polar Pca2₁ phase of ZrO2 with 3.12 cat.% Sr and compensating vacancies on 1.56% of O sites, (001) film, 0% biaxial strain, Zr31SrO63 SQS cell, single domain, axis 1 = long axis, axis 3 ∥ P (fluorite reference)
functional: GGA-PBEsol
remark: not checked against measurements
elastic constant C11: 348 GPa
elastic constant C22: 352 GPa
elastic constant C33: 349 GPa
elastic constant C23: 119 GPa
elastic constant C13: 110 GPa
elastic constant C12: 139 GPa

wurtzite AlN with B on 25% of the cation sites, with the dopants confined to every second basal plane, stress-free, Al36B12N48 cell, single domain
functional: r²SCAN
remark: not checked against measurements
elastic constant C11: 395 GPa
elastic constant C12: 133 GPa
elastic constant C13: 119 GPa
elastic constant C33: 429 GPa
elastic constant C44: 131 GPa

Ga-doped wurtzite Zn0.67Mg0.33O with Ga on 12.5% of cation sites and charge-compensating vacancies on 6.25% of cation sites, single-domain, fully relaxed Zn23Mg16Ga6O48 supercell, one special quasi-random structure
functional: HSE
remark: not checked against measurements
elastic constant C11: 190 GPa
elastic constant C12: 101 GPa
elastic constant C13: 88 GPa
elastic constant C33: 150 GPa
elastic constant C44: 45 GPa

orthorhombic Pca2_1 ZrO2 with Al and Y on 3.12% and 3.12% of the cation sites and compensating V_O on 1.56% of the O sites, cell and ions relaxed to zero stress, single Zr30AlYO63 SQS cell, single-domain state, 1 along the long axis, 3 along P measured from the fluorite phase
functional: r²SCAN+rVV10
remark: not checked against measurements
elastic constant C11: 333 GPa
elastic constant C22: 376 GPa
elastic constant C33: 373 GPa
elastic constant C23: 126 GPa
elastic constant C13: 102 GPa
elastic constant C12: 133 GPa

calcium- and silicon-codoped wurtzite AlN, with 16.7% and 16.7% of cation sites occupied, respectively, (0001) film, -2% epitaxial strain, one Al32Ca8Si8N48 SQS supercell, single-domain state
functional: GGA-PBEsol
remark: not checked against measurements
elastic constant C11: 315 GPa
elastic constant C12: 144 GPa
elastic constant C13: 104 GPa
elastic constant C33: 311 GPa
elastic constant C44: 77 GPa

HfO2:(Al,Nb) in the polar Pca2₁ phase, on 6.25% and 6.25% of cation sites respectively, cell and ions relaxed to zero stress, single Hf28Al2Nb2O64 SQS cell, single-domain state, 1 along the long axis, 3 along P measured from the fluorite phase
functional: r²SCAN
remark: not checked against measurements
elastic constant C11: 302 GPa
elastic constant C22: 398 GPa
elastic constant C33: 400 GPa
elastic constant C23: 129 GPa
elastic constant C13: 81 GPa
elastic constant C12: 113 GPa

Lu-doped wurtzite Al0.83Sc0.17N with Lu on 16.7% of cation sites, single-domain, fully relaxed Al32Sc8Lu8N48 supercell, one special quasi-random structure
functional: DFT-LDA
remark: not checked against measurements
elastic constant C11: 292 GPa
elastic constant C12: 152 GPa
elastic constant C13: 137 GPa
elastic constant C33: 207 GPa
elastic constant C44: 94 GPa

Ge-doped polar orthorhombic ZrO2 (Pca2₁) with Ge on 9.38% of cation sites, cell and ions relaxed to zero stress, single Zr29Ge3O64 SQS cell, single-domain state, 1 along the long axis, 3 along P measured from the fluorite phase
functional: GGA-PBEsol
remark: not checked against measurements
elastic constant C11: 283 GPa
elastic constant C22: 362 GPa
elastic constant C33: 374 GPa
elastic constant C23: 136 GPa
elastic constant C13: 101 GPa
elastic constant C12: 118 GPa

B-doped wurtzite Ga0.75Sc0.25N with B on 12.5% of cation sites, single-domain, fully relaxed Ga30Sc12B6N48 supercell, one special quasi-random structure
functional: HSE
remark: not checked against measurements
elastic constant C11: 284 GPa
elastic constant C12: 134 GPa
elastic constant C13: 119 GPa
elastic constant C33: 253 GPa
elastic constant C44: 89 GPa

GaN (wurtzite), Sc content 50% of all cation sites, Sc in alternate (0001) layers only, fully relaxed Ga24Sc24N48 supercell, single-domain
functional: DFT-LDA
remark: not checked against measurements
elastic constant C11: 274 GPa
elastic constant C12: 130 GPa
elastic constant C13: 129 GPa
elastic constant C33: 200 GPa
elastic constant C44: 56 GPa

wurtzite Al0.75Sc0.25N with 8.33% Si on the cation sublattice and 8.33% C on the anion sublattice, single-domain, fully relaxed Al32Sc12Si4C4N44 supercell, one special quasi-random structure
functional: GGA-PBEsol
remark: not checked against measurements
elastic constant C11: 316 GPa
elastic constant C12: 150 GPa
elastic constant C13: 126 GPa
elastic constant C33: 220 GPa
elastic constant C44: 102 GPa

polar Pca2₁ phase of ZrO2 with 12.5 cat.% Ga and compensating vacancies on 3.12% of O sites, (111) film, +2% biaxial strain, Zr28Ga4O62 SQS cell, single domain, axis 1 = long axis, axis 3 ∥ P (fluorite reference)
functional: GGA-PBEsol
remark: not checked against measurements; the polar phase is strongly distorted
elastic constant C11: 248 GPa
elastic constant C22: 335 GPa
elastic constant C33: 339 GPa
elastic constant C23: 116 GPa
elastic constant C13: 72 GPa
elastic constant C12: 96 GPa

o-Hf0.5Zr0.5O2 (Pca2₁, polar), (101) film, 0% biaxial strain, Hf16Zr16O64 SQS cell, single domain, axis 1 = long axis, axis 3 ∥ P (fluorite reference)
functional: r²SCAN+rVV10
remark: not checked against measurements
elastic constant C11: 397 GPa
elastic constant C22: 405 GPa
elastic constant C33: 391 GPa
elastic constant C23: 131 GPa
elastic constant C13: 116 GPa
elastic constant C12: 154 GPa

wurtzite GaN with La on 33.3% of the cation sites, stress-free, one quasi-random Ga32La16N48 cell, single domain
functional: r²SCAN
remark: not checked against measurements
elastic constant C11: 176 GPa
elastic constant C12: 100 GPa
elastic constant C13: 99 GPa
elastic constant C33: 209 GPa
elastic constant C44: 36 GPa

Ce-doped polar orthorhombic ZrO2 (Pca2₁) with Ce on 6.25% of cation sites, (111) film, -1% biaxial strain, Zr30Ce2O64 SQS cell, single domain, axis 1 = long axis, axis 3 ∥ P (fluorite reference)
functional: r²SCAN+rVV10
remark: not checked against measurements
elastic constant C11: 387 GPa
elastic constant C22: 389 GPa
elastic constant C33: 371 GPa
elastic constant C23: 133 GPa
elastic constant C13: 123 GPa
elastic constant C12: 160 GPa

wurtzite AlN with Si on 18.8% of the cation sites and compensating vacancies on 6.25% of the cation sites, stress-free, one quasi-random Al36Si9N48 cell, single domain
functional: HSE
remark: not checked against measurements
elastic constant C11: 380 GPa
elastic constant C12: 129 GPa
elastic constant C13: 101 GPa
elastic constant C33: 348 GPa
elastic constant C44: 115 GPa

wurtzite AlN with B on 8.33% of the cation sites, (0001) film at -3% biaxial strain, one quasi-random Al44B4N48 cell, single domain
functional: GGA-PBEsol
remark: not checked against measurements
elastic constant C11: 455 GPa
elastic constant C12: 187 GPa
elastic constant C13: 116 GPa
elastic constant C33: 448 GPa
elastic constant C44: 104 GPa

polar orthorhombic (Pca21) HfO2 with La on 12.5% of the cation sites and compensating vacancies on 3.12% of the O sites, (001) film at -2% biaxial strain, one quasi-random Hf28La4O62 cell, single domain, axis 1 the long one and 3 along the polarization as counted from fluorite
functional: r²SCAN+rVV10
remark: not checked against measurements; the polar phase is strongly distorted
elastic constant C11: 352 GPa
elastic constant C22: 385 GPa
elastic constant C33: 411 GPa
elastic constant C23: 153 GPa
elastic constant C13: 141 GPa
elastic constant C12: 166 GPa

Hf0.5Zr0.5O2:Ge (polar orthorhombic, Pca2_1) with Ge on 6.25% of cation sites and 3.12% of O sites vacant, the vacancies uncompensated, cell and ions relaxed to zero stress, single Hf15Zr15Ge2O62 SQS cell, single-domain state, 1 along the long axis, 3 along P measured from the fluorite phase
functional: r²SCAN
remark: not checked against measurements
elastic constant C11: 315 GPa
elastic constant C22: 347 GPa
elastic constant C33: 333 GPa
elastic constant C23: 105 GPa
elastic constant C13: 81 GPa
elastic constant C12: 111 GPa

zinc- and hafnium-codoped wurtzite AlN, with 12.5% and 12.5% of cation sites occupied, respectively, single-domain, fully relaxed Al36Zn6Hf6N48 supercell, one special quasi-random structure
functional: DFT-LDA
remark: not checked against measurements
elastic constant C11: 337 GPa
elastic constant C12: 151 GPa
elastic constant C13: 129 GPa
elastic constant C33: 261 GPa
elastic constant C44: 97 GPa

Y-doped wurtzite Al0.75Sc0.25N with Y on 16.7% of cation sites, single-domain, fully relaxed Al28Sc12Y8N48 supercell, one special quasi-random structure
functional: GGA-PBEsol
remark: not checked against measurements
elastic constant C11: 252 GPa
elastic constant C12: 142 GPa
elastic constant C13: 127 GPa
elastic constant C33: 172 GPa
elastic constant C44: 86 GPa

gallium- and lutetium-codoped wurtzite AlN, with 16.7% and 16.7% of cation sites occupied, respectively, single-domain, fully relaxed Al32Ga8Lu8N48 supercell, one special quasi-random structure
functional: r²SCAN+rVV10
remark: not checked against measurements
elastic constant C11: 325 GPa
elastic constant C12: 141 GPa
elastic constant C13: 119 GPa
elastic constant C33: 296 GPa
elastic constant C44: 97 GPa

Sc-doped wurtzite GaN with Sc on 20.8% of cation sites, single-domain, fully relaxed Ga38Sc10N48 supercell, one special quasi-random structure
functional: HSE
remark: not checked against measurements
elastic constant C11: 315 GPa
elastic constant C12: 137 GPa
elastic constant C13: 115 GPa
elastic constant C33: 296 GPa
elastic constant C44: 86 GPa

Zn-doped wurtzite BeO with Zn on 33.3% of cation sites, single-domain, fully relaxed Be32Zn16O48 supercell, one special quasi-random structure
functional: GGA-PBEsol
remark: not checked against measurements
elastic constant C11: 312 GPa
elastic constant C12: 127 GPa
elastic constant C13: 109 GPa
elastic constant C33: 337 GPa
elastic constant C44: 83 GPa